| Crystal | Space group | Theory | Harmonic mean of the directional hole effective masses [m_0] |
|---|---|---|---|
| orthorhombic ordered In₀.₇₅Al₀.₂₅P₀.₅Sb₀.₅ | Cmm2, no. 35 | DFT-r2SCAN | 0.140 |